orthorhombic GaScBa₂S₅ (Cmc2₁, No. 36)
functional: r2SCAN+rVV10
average QTAIM atomic volume of Ba: 25.5 Å^3
average QTAIM atomic volume of Sc: 10.4 Å^3
average QTAIM atomic volume of Ga: 12.7 Å^3
average QTAIM atomic volume of S: 29.9 Å^3

NaAg2TaS4 (I-42m)
functional: r2SCAN+rVV10
per-atom electron population of the occupied Ag(4d) states: 9.8
band center ε_4d − E_VBM of occupied Ag states: -3.12 eV
per-atom electron population of the occupied Ta(5d) states: 3.6
per-atom electron population of the occupied S(3p) states: 4.8
band center ε_3p − E_VBM of occupied S states: -2.78 eV

hexagonal CrSmGe₃ (P6₃/mmc, No. 194)
functional: DFT (r2SCAN)
volume: 18.9 Å³/atom

tetragonal ordered BeSe₀.₅S₀.₅ (I4̄2d, No. 122)
functional: DFT (r2SCAN)
average electron effective mass: 0.37 m0

La2AlGe (P21/m)
functional: DFT (r2SCAN)
La 5d partial density of states at the Fermi level per eV per La atom: 0.54
La 4f partial density of states at the Fermi level per eV per La atom: 0.045
Al 3p partial density of states at the Fermi level per eV per Al atom: 0.12
Ge 4s partial density of states at the Fermi level per eV per Ge atom: 0.005
Ge 4p partial density of states at the Fermi level per eV per Ge atom: 0.092

monoclinic Ba₃B₂Se₆ (C2/m, No. 12)
functional: r2SCAN+rVV10
mean Bader effective charge QB of Ba: 1.48 e
mean Bader effective charge QB of B: 0.94 e
mean Bader effective charge QB of Se: -1.05 e

triclinic C₉H₈N₂O (P1̄, No. 2)
functional: DFT (r2SCAN)
bandgap (r2SCAN, SOC not included): 2.61 eV

Sr2ZrIrO6 (P21/c)
functional: DFT (r2SCAN)
site-projected magnetic moment of Ir: 0.46 Bohr magnetons

monoclinic InY₂Te₄ (C2/m, No. 12)
functional: r2SCAN+rVV10
N(EF) with SOC: 0.33 per eV per atom

monoclinic Cu₃Pt₂Pd₄ (C2/m, No. 12)
functional: DFT (r2SCAN)
plasma frequency ωp: 4.72 eV
r.m.s. Fermi speed: 3.14 ×10⁵ m/s
ρ0λ product: 8.97 ×10⁻¹⁶ Ω m²
minimum plasma frequency: 3.73 eV
max. plasma freq.: 5.94 eV
figure of merit ρλ along the optimal transport axis: 5.67 ×10⁻¹⁶ Ω m²

orthorhombic KB₃H₈ (Cmcm, No. 63)
functional: DFT (r2SCAN)
mean Bader effective charge QB of K: 0.89 e
mean Bader effective charge QB of B: 1.37 e
mean Bader effective charge QB of H: -0.62 e

PbGaIBr4 (C2/m)
functional: r2SCAN+rVV10
Vzz(Pb): 29.8 ×10²¹ V/m²
EFG asymmetry parameter η at the Pb site: 0.60
Vzz(Ga): 5.77 ×10²¹ V/m²
EFG asymmetry parameter η at the Ga site: 0.87
absolute value of eQV_zz/h at the gallium nucleus: 23.9 MHz
position of the highest-frequency peak in the gallium NQR spectrum: 13.4 MHz

ζ-Fe2N-type V₂C
functional: DFT (r2SCAN)
ε2^inter(3 eV): 19
ε2^inter(5 eV): 9.7

cubic Ni₄NbMg (F4̄3m, No. 216)
functional: DFT (r2SCAN)
bulk modulus B: 187 GPa

monoclinic Ga₃Au₂Mg₂ (C2/m, No. 12)
functional: DFT (r2SCAN)
bulk modulus B: 83 GPa

VClF (C2/m)
functional: r2SCAN+U+rVV10 shifted to the HSE06 gap
energy at which direct absorption first reaches 1 per micrometre: 4.53 eV
calculated absorption threshold measured from the band-gap energy: 0.18 eV
energy at which direct absorption first reaches 10 per micrometre: 5.70 eV
α_dir(589 nm): 0.00 per μm
ideal solar cell efficiency for a 0.5 μm thick absorber with direct absorption only: 0.0 %

tetragonal BaMnCm₂S₅ (I4/mcm, No. 140)
functional: DFT (r2SCAN)
bulk modulus B: 64 GPa

orthorhombic RuGdB₂ (Pnma, No. 62)
functional: DFT (r2SCAN)
average QTAIM atomic volume of Gd: 15.1 Å^3
average QTAIM atomic volume of Ru: 16.9 Å^3
average QTAIM atomic volume of B: 9.2 Å^3

triclinic Cr₂Ti₃SnP₆O₂₄ (P1, No. 1)
functional: r2SCAN+U
Vzz(Sn): -5.65 ×10²¹ V/m²
EFG asymmetry parameter η at the Sn site: 0.50

tetragonal GaLa₂Sb₄ (P4̄m2, No. 115)
functional: r2SCAN+rVV10
plasma frequency ωp: 4.12 eV
r.m.s. Fermi speed: 8.03 ×10⁵ m/s
ρ0λ product: 26.7 ×10⁻¹⁶ Ω m²
minimum plasma frequency: 1.32 eV
max. plasma freq.: 4.95 eV
figure of merit ρλ along the optimal transport axis: 18.8 ×10⁻¹⁶ Ω m²

orthorhombic CoMnAs₂ (Pmc2₁, No. 26)
functional: DFT (r2SCAN)
per-atom electron population of the occupied Mn(3d) states: 5.7
mean energy of the filled manganese 3d states measured from the Fermi level: -3.04 eV
per-atom electron population of the occupied Co(3d) states: 7.9
mean energy of the filled cobalt 3d states measured from the Fermi level: -2.10 eV
per-atom electron population of the occupied As(4s) states: 1.7
mean energy of the filled arsenic 4s states measured from the Fermi level: -11.85 eV

monoclinic Ga₉Pd₃Sr (C2/m, No. 12)
functional: DFT (r2SCAN)
ε2^inter(0.5 eV): 123
ε2^inter(0.75 eV): 78
ε2^inter(1 eV): 58
ε2^inter(1.25 eV): 50
ε2^inter(1.5 eV): 41
ε2^inter(2 eV): 28

tetragonal TiSc₄As₅ (I4/m, No. 87)
functional: DFT (r2SCAN)
Re(ε) at 633 nm: 10
imaginary relative permittivity (2nk) at 633 nm: 14

monoclinic Bi₂AgSe₃Cl (P2₁/m, No. 11)
functional: r2SCAN+rVV10
hole mass along an axis tilted 21° from [101]: 0.50 m0
hole mass along an axis tilted 2° from [101̄]: 0.54 m0
hole effective mass along b: 0.61 m0